Calculated properties

We ran r²SCAN+rVV10 on the GaN(0001) surface with 3/4 ML OH and 1/4 ML H2O atop Ga, after substitution of Br for 8.6 OH per nm² (surface area of 1.05 nm² per cell) (remark: a rebuilt layer, which a real surface needn't reach; from a provisional projection; the polar slab has an unscreened field; the starting surface has a lower form) and found that its mean ICOHP per Br–Ga bond, added Br with 1 Ga neighbours is -6.41 eV and its avg. Br-Ga bond order from ICOBI, added Br on 1 Ga is 0.90.